Q: What does r2SCAN+rVV10 with HSE06 band edges give for P6/mmm YGa2(11-20) on C2/m Gd3BiO3(20-1) (remark: this method failed a lab check: a barrier's change between two metals on one substrate; 4f levels left out)?
A: The n-type Schottky barrier height is 0.89 eV and the p-type Schottky barrier height is -0.27 eV.